DFT results

hydroxylated rutile SnO2 (110) slab with 4.7 terminal OH/nm² and 4.7 bridging OH/nm², reaction Ru(tmm)(CO)3 → Ru(tmm)(CO)2* + CO (Ru(tmm)(CO)3 = tricarbonyl(trimethylenemethane)ruthenium) at a full inhibitor layer of (dimethylamino)trimethylsilane (bound by SiMe3(NMe2) + H* → SiC3H9* + C2H7N; 2.3 per nm²), less one molecule per cell,, lateral cell area 1.29 nm², under 10 Pa of gas by transition-state theory on rev-vdW-DF2//r2SCAN+rVV10 (remark: not checked against measurements; an unconfirmed saddle; sensitive to the slab's thickness; with estimated vibrations) → log10 of net reaction events per site per second at 150 °C, disregarding competing reactions -14.4, log10 of net reaction events per site per second at 250 °C, disregarding competing reactions -11.6, log10 of net reaction events per site per second at 350 °C, disregarding competing reactions -9.7
clean TiN (100) facet, reaction Mo(CO)6 → Mo(CO)5* + CO* at a full inhibitor layer of bis(dimethylamino)dimethylsilane (bound by SiMe2(NMe2)2 → SiC4H12N* + C2H6N*; 1.1 per nm²), lateral cell area 1.78 nm², under 10 Pa of gas by transition-state theory on rev-vdW-DF2//r2SCAN+rVV10 (remark: not checked against measurements; no saddle was found; the product can fall back, so it assumes a further step that takes 1 s; the products lie above the transition state; with estimated vibrations) → log10 of net reaction events per site per second at 150 °C, disregarding competing reactions -15.5, log10 of net reaction events per site per second at 250 °C, disregarding competing reactions -15.6, log10 of net reaction events per site per second at 350 °C, disregarding competing reactions -15.6
amorphous Si2N2O with 1.7 NH2, 3.4 OH and 3.4 NH per nm², reaction O-H* + Hf(NMe2)4 → O-Hf(NMe2)3* + HNMe2 (Hf(NMe2)4 = tetrakis(dimethylamido)hafnium) at a full inhibitor layer of (dimethylamino)trimethylsilane (bound by SiMe3(NMe2) + H* → SiC3H9* + C2H7N; 2.5 per nm²), less one molecule per cell,, 1.18 nm² cell, gas at 10 Pa by transition-state theory on r2SCAN+rVV10 (remark: not checked against measurements; its edge-sharing tetrahedra may be unusually reactive; one patch of a glass that a learned potential made; the slab has a lower form; with estimated vibrations) → log10 of net reaction events per site per second at 150 °C, disregarding competing reactions -3.2, log10 of net reaction events per site per second at 250 °C, disregarding competing reactions -3.9, log10 of net reaction events per site per second at 350 °C, disregarding competing reactions -4.3
amorphous HfO2 with 6.7 OH/nm², reaction O-[C3H9Si]* + HfCp(OMe)3 → O-Hf(C5H5)(OMe)2* + [C3H9Si]OMe (HfCp(OMe)3 = (cyclopentadienyl)trimethoxohafnium) at a full inhibitor layer of (dimethylamino)trimethylsilane (bound by SiMe3(NMe2) + H* → SiC3H9* + C2H7N; 2.5 per nm²), less one molecule per cell,, lateral cell area 1.19 nm², under 10 Pa of gas by transition-state theory on ωB97M-V//r2SCAN+rVV10 (remark: not checked against measurements; from a constrained structure, not a true saddle; one patch of a glass that a learned potential made; with estimated vibrations) → log10 of net reaction events per site per second at 150 °C, disregarding competing reactions -1.5, log10 of net reaction events per site per second at 250 °C, disregarding competing reactions -1.2, log10 of net reaction events per site per second at 350 °C, disregarding competing reactions -2.0
O-precovered W(110) (θ = 0.5 ML, threefold hollows, 2×1 structure), reaction [C4H9S]* + Ru(EtCp)2 → EtCp* + [C4H9S]Ru(EtCp) (Ru(EtCp)2 = bis(ethylcyclopentadienyl)ruthenium) at a full inhibitor layer of butanethiol (bound by BuSH → C4H9S* + ½ H2; 5.3 per nm²), less one molecule per cell,, lateral cell area 1.70 nm², under 10 Pa of gas by transition-state theory on r2SCAN+rVV10 (remark: not checked against measurements; a lower path may exist; from a constrained structure, not a true saddle; the final products' energy is unknown; the reference layer relaxed to a lower form; with estimated vibrations) → log10 of net reaction events per site per second at 150 °C, disregarding competing reactions -48.1, log10 of net reaction events per site per second at 250 °C, disregarding competing reactions -39.1, log10 of net reaction events per site per second at 350 °C, disregarding competing reactions -32.9
hydroxylated hexagonal La2O3(0001) slab with a surface OH concentration of 10.0 nm⁻², reaction O-H* + Ru(EtCp)2 → O-Ru(EtCp)* + EtCpH (Ru(EtCp)2 = bis(ethylcyclopentadienyl)ruthenium), lateral cell area 1.20 nm², under 10 Pa of gas by transition-state theory on optB88-vdW//r2SCAN+rVV10 (remark: r2SCAN+rVV10 missed its lab check on sticking probabilities; the slab has a lower form; the surface has many forms, and lower ones may exist) → log10 of net reaction events per site per second at 150 °C, disregarding competing reactions -14.0, log10 of net reaction events per site per second at 250 °C, disregarding competing reactions -11.6, log10 of net reaction events per site per second at 350 °C, disregarding competing reactions -10.0, log10 of net reaction events per site per second at 450 °C, disregarding competing reactions -8.8
amorphous Ta2O5 with 4.7 OH/nm², reaction O-H* + Ru(PhEt)(Et-chd) → O-Ru(Et-chd)(PhEt·H)* (Ru(PhEt)(Et-chd) = (1-ethyl-1,4-cyclohexadiene)(ethylbenzene)ruthenium), lateral cell area 1.27 nm², under 10 Pa of gas by transition-state theory on r2SCAN+rVV10 (remark: this method missed its lab check on sticking probabilities; a lower path may exist; one patch of a glass that a learned potential made; the path runs on past a lower product; the product can fall back, so it assumes a further step that takes 1 s; the slab has a lower form; with estimated vibrations) → log10 of net reaction events per site per second at 150 °C, disregarding competing reactions -8.7, log10 of net reaction events per site per second at 250 °C, disregarding competing reactions -8.9, log10 of net reaction events per site per second at 350 °C, disregarding competing reactions -10.1, log10 of net reaction events per site per second at 450 °C, disregarding competing reactions -11.0
bare Ru(0001), reaction Ru(tmm)(CO)3 → C7H5O3Ru* + H* (by C-H scission; Ru(tmm)(CO)3 = tricarbonyl(trimethylenemethane)ruthenium) at a full inhibitor layer of 1,3-diisopropylimidazol-2-ylidene (bound by IiPr → C9H15N2* + ½ H2; 1.9 per nm²), 1.57 nm² cell, gas at 10 Pa by transition-state theory on r2SCAN+rVV10 (remark: not checked against measurements; assumes that the H is carried off; the inhibitors move aside, over an unknown barrier; with estimated vibrations) → log10 of net reaction events per site per second at 150 °C, disregarding competing reactions -5.5, log10 of net reaction events per site per second at 250 °C, disregarding competing reactions -4.7, log10 of net reaction events per site per second at 350 °C, disregarding competing reactions -4.1
amorphous Al2O3 with 7.2 OH per nm², reaction O-H* + MoCl5 → O-MoCl4* + HCl at a full inhibitor layer of benzoic acid (bound by PhCOOH + OH* → C7H5O2* + H2O; 4.5 per nm²), less one molecule per cell,, 1.11 nm² cell, gas at 10 Pa by transition-state theory on HSE06-D3(BJ)//r2SCAN+rVV10 (remark: not checked against measurements; an unconfirmed saddle; one patch of a glass that a learned potential made; other bonds change too; the slab has a lower form; with estimated vibrations) → log10 of net reaction events per site per second at 250 °C, disregarding competing reactions -0.4, log10 of net reaction events per site per second at 400 °C, disregarding competing reactions -0.6, log10 of net reaction events per site per second at 550 °C, disregarding competing reactions -0.7
bare Mo(110) surface, reaction Ru(tmm)(CO)3 → Ru(tmm)(CO)2* + CO* (Ru(tmm)(CO)3 = tricarbonyl(trimethylenemethane)ruthenium) at a full inhibitor layer of acetylacetone (enol) (bound by Hacac → C5H7O2* + ½ H2; 3.3 per nm²), less one molecule per cell,, lateral cell area 1.54 nm², under 10 Pa of gas by transition-state theory on optB88-vdW//r2SCAN+rVV10 (remark: not checked against measurements; from a constrained structure, not a true saddle; the product can fall back, so it assumes a further step that takes 1 s; the top may be a constrained point on the way into the layer; the top may be too high; with estimated vibrations) → log10 of net reaction events per site per second at 150 °C, disregarding competing reactions -4.4, log10 of net reaction events per site per second at 250 °C, disregarding competing reactions -5.3, log10 of net reaction events per site per second at 350 °C, disregarding competing reactions -6.9
bare Cu(111) surface, reaction [C3H7O]* + Ru(EtCp)2 → EtCp* + [C3H7O]Ru(EtCp) (Ru(EtCp)2 = bis(ethylcyclopentadienyl)ruthenium) at a full inhibitor layer of isopropanol (bound by iPrOH → C3H7O* + ½ H2; 3.4 per nm²), lateral cell area 1.48 nm², under 10 Pa of gas by transition-state theory on r2SCAN+rVV10 (remark: not checked against measurements; a lower path may exist; an inhibitor lifts off the surface, over an unknown barrier; from a constrained structure, not a true saddle; includes a rearrangement of the surface; the products lie above the transition state; the top may be a constrained point on the way into the layer; with estimated vibrations) → log10 of net reaction events per site per second at 150 °C, disregarding competing reactions -26.3, log10 of net reaction events per site per second at 250 °C, disregarding competing reactions -20.6, log10 of net reaction events per site per second at 350 °C, disregarding competing reactions -16.8
dehydrated a-SiO2 (1.4 free OH nm⁻², strained and exposed Si), reaction Ru(EtCp)2 → RuC14H17* + H* (Ru(EtCp)2 = bis(ethylcyclopentadienyl)ruthenium) at a full inhibitor layer of butanethiol (bound by BuSH → C4H9S* + H*; 0.7 per nm²), lateral cell area 1.45 nm², under 10 Pa of gas by transition-state theory on r2SCAN+rVV10 (remark: not checked against measurements; from a constrained structure, not a true saddle; one patch of a glass that a learned potential made; the product can fall back, so it assumes a further step that takes 1 s; the slab has a lower form; with estimated vibrations) → log10 of net reaction events per site per second at 150 °C, disregarding competing reactions -17.6, log10 of net reaction events per site per second at 250 °C, disregarding competing reactions -17.3, log10 of net reaction events per site per second at 350 °C, disregarding competing reactions -17.1
amorphous MoO3, OH coverage 4.1 nm⁻² (native MoOx model), reaction [C2H5O]* + HfCl4 → Cl* + [C2H5O]HfCl3 at a full inhibitor layer of ethanol (bound by EtOH + OH* → C2H5O* + H2O; 3.4 per nm²), lateral cell area 1.46 nm², under 10 Pa of gas by transition-state theory on rev-vdW-DF2//r2SCAN+rVV10 (remark: not checked against measurements; from a constrained structure, not a true saddle; one patch of a glass that a learned potential made; with estimated vibrations) → log10 of net reaction events per site per second at 150 °C, disregarding competing reactions 0.7, log10 of net reaction events per site per second at 250 °C, disregarding competing reactions 2.8, log10 of net reaction events per site per second at 350 °C, disregarding competing reactions 2.5
clean (001) surface of C54-TiSi2, reaction C2H5O* + H2O → EtOH + OH* at a full inhibitor layer of ethanol (bound by EtOH → C2H5O* + H*; 5.1 per nm²), lateral cell area 1.57 nm², under 10 Pa of gas by transition-state theory on rev-vdW-DF2//r2SCAN+rVV10 (remark: r2SCAN+rVV10 missed its lab check on layers' densities and losses; a barrierless path may exist; other bonds change too; the loss may only thin the layer; the reference surface relaxed to a lower form; the saddle may be that of another motion; the slab has a lower form; the surface rearranged as it relaxed) → log10 of net reaction events per site per second at 150 °C, disregarding competing reactions -0.8, log10 of net reaction events per site per second at 250 °C, disregarding competing reactions 0.2, log10 of net reaction events per site per second at 350 °C, disregarding competing reactions 0.9, log10 of net reaction events per site per second at 450 °C, disregarding competing reactions 1.3
model of the native oxide film on cobalt, wurtzite CoO(0001) with bridging OH at a surface density of 5.7 nm⁻², reaction MoO2Cl2 → MoO2Cl* + Cl* at a full inhibitor layer of 3-hexyne (bound by hexyne + H* → C6H11*; 2.8 per nm²), lateral cell area 1.40 nm², under 10 Pa of gas by transition-state theory on r2SCAN+rVV10 (remark: not checked against measurements; from a constrained structure, not a true saddle; other bonds change too; the top may be a constrained point on the way into the layer; with estimated vibrations) → log10 of net reaction events per site per second at 250 °C, disregarding competing reactions -9.0, log10 of net reaction events per site per second at 400 °C, disregarding competing reactions -7.2, log10 of net reaction events per site per second at 550 °C, disregarding competing reactions -6.2
hydrogen-terminated 4H-SiC(0001) surface with one H bonded to each topmost Si, reaction Mo(PhEt)2 → Mo(PhEt)* + PhEt (Mo(PhEt)2 = bis(ethylbenzene)molybdenum), lateral cell area 0.98 nm², under 10 Pa of gas by transition-state theory on rev-vdW-DF2//r2SCAN+rVV10 (remark: this method missed its lab check on sticking probabilities; a lower path may exist; a structure isn't fully relaxed; crowded by its periodic images; on the hexagonally stacked one of this polytype's two terraces) → log10 of net reaction events per site per second at 150 °C, disregarding competing reactions -19.4, log10 of net reaction events per site per second at 250 °C, disregarding competing reactions -15.9, log10 of net reaction events per site per second at 350 °C, disregarding competing reactions -13.4, log10 of net reaction events per site per second at 450 °C, disregarding competing reactions -11.6